Calculated properties

Crystal & Case & Method & Remark & Initial-state O 1s binding energy relative to the average for oxygen in the defect-free film [eV] & Initial-state ΔBE(O 1s) vs. the same atom without the defect [eV] \\
\hline
a-In-Ga-O (cation ratio In:Ga = 2:1) & O atom (bonded to 3 In and 1 Ga; 3.88 Å from the defect) at interstitial H (charge -1; as H on metal; nearest metals In at 1.9 Å, In at 1.9 Å, Ga at 2.5 Å, Ga at 2.6 Å and In at 3.2 Å) & r2SCAN meta-GGA & not checked against measurements; a learned potential made the glass; usually not the lowest form at this charge; includes a lasting rearrangement of the glass; without the cell's charged background, about 0.2 eV higher per unit of positive charge; with the core hole its sign may differ & 0.00 & 0.08 \\
a-Ga-Zn-O (cation ratio Ga:Zn = 1:1) & O atom (bonded to 2 Ga and 1 Zn; 2.99 Å from the defect) at an O vacancy holding one H (charge -1; as H on metal; the missing O was bonded to 1 Ga and 3 Zn; nearest metals Ga at 1.5 Å, Zn at 1.7 Å, Zn at 1.8 Å, Zn at 2.0 Å and Ga at 3.3 Å) & r2SCAN meta-GGA & not checked against measurements; a learned potential made the glass; metals trap two of the electrons, and in HSE06 such forms are almost never as stable as charge +1; without the cell's charged background, about 0.2 eV higher per unit of positive charge; with the core hole its sign may differ & -0.08 & 0.02 \\